First-principles data

α-Li₃CrF₆ by r²SCAN+U => avg. Bader charge (Li) 0.92 e, avg. Bader charge (Cr) 2.06 e, avg. Bader charge (F) -0.80 e
AuSb₄Te₇ (P3̄m1) by r²SCAN+rVV10 => avg. Bader charge (Au) -0.18 e, avg. Bader charge (Sb) 0.57 e, avg. Bader charge (Te) -0.30 e
La₂Rh₃IrSi₄ (P4̄m2) by r²SCAN => avg. Bader charge (La) 1.57 e, avg. Bader charge (Rh) -0.93 e, avg. Bader charge (Ir) -1.58 e, avg. Bader charge (Si) 0.31 e
C₂₆H₂₈Cl₂N₄O₂RuS₂ (C2) by r²SCAN+rVV10 => avg. Bader charge (N) -1.29 e, avg. Bader charge (H) 0.08 e, avg. Bader charge (Ru) 1.02 e, avg. Bader charge (C) 0.10 e, avg. Bader charge (O) -1.36 e, avg. Bader charge (S) 1.30 e
Sn₂SbTe (I4₁/amd) by r²SCAN+rVV10 => avg. Bader charge (Sn) 0.52 e, avg. Bader charge (Sb) -0.42 e, avg. Bader charge (Te) -0.62 e
Zr₆Fe₇Al₁₆ (Fm3̄m) by r²SCAN => avg. Bader charge (Zr) 1.18 e, avg. Bader charge (Fe) -2.54 e, avg. Bader charge (Al) 0.67 e
CsKCdF₄ (I4mm) by r²SCAN => avg. Bader charge (Cs) 0.91 e, avg. Bader charge (K) 0.91 e, avg. Bader charge (Cd) 1.47 e, avg. Bader charge (F) -0.82 e
K₃Pa₃PuTe₈ (R3̄m) by r²SCAN+rVV10 => avg. Bader charge (K) 0.80 e, avg. Bader charge (Pa) 1.82 e, avg. Bader charge (Pu) 1.51 e, avg. Bader charge (Te) -1.17 e
Sr₃Ru₂Sn₇ (Cmmm) by r²SCAN => avg. Bader charge (Sr) 1.36 e, avg. Bader charge (Ru) -0.98 e, avg. Bader charge (Sn) -0.30 e
Eu₂Pt₃Sn₅ (Cmc2₁) by r²SCAN => avg. Bader charge (Eu) 1.33 e, avg. Bader charge (Pt) -1.41 e, avg. Bader charge (Sn) 0.31 e
Ba₃O₂S (P3̄m1) by r²SCAN => avg. Bader charge (Ba) 1.47 e, avg. Bader charge (O) -1.49 e, avg. Bader charge (S) -1.42 e
BaPd6Ga4 (P-6m2) by r²SCAN => avg. Bader charge (Ba) 1.23 e, avg. Bader charge (Pd) -0.46 e, avg. Bader charge (Ga) 0.39 e